Simulation summary

Q: What does DD-RSH-CAM give for the H interstitial (H_i) in WSeS (P-3m1)?
A: The (+1/0) CTL above the VBM is 1.09 eV, the (+1/0) CTL below the CBM is 0.31 eV, the (0/-1) CTL above the VBM is 1.25 eV and the (0/-1) CTL below the CBM is 0.15 eV.